First-principles data

cubic ordered Ba₀.₅Sr₀.₅Al₂ [F4̄3m], La_Sr center, 1/4 substitution by SG4 → density of states within about 0.4 eV of the Fermi level 0.500 states/eV per atom
tetragonal ordered SrAg₂Sb₀.₅As₁.₅ [P4̄m2], v_Sr⁰ center, 30-site supercell, all Δμ = 0 relative to the elemental phases by DFT-HSE06 (remark: doubtful: it includes the strain energy of another functional's geometry) → formation energy 3.97 eV